PbTe (lead(II) telluride) [P63/mmc] by HSE06 → calculated minimum direct band gap 0.524 eV; vs measured: PbTe (rocksalt, Fm-3m): smallest direct gap 0.32 eV (300 K, direct)
ordered Cs0.5Rb0.5YSe2 [P-6m2], (11-20) slab, 10.4 Å film by PBEsol → calculated minimum direct band gap 1.715 eV